Within r2SCAN+rVV10 shifted to the HSE06 gap, XeF2 (I4/mmm, #139) is found to have a refractive index for 589 nm light polarised normal to the c axis of 1.51 and a refractive index along the c axis at 589 nm of 2.16.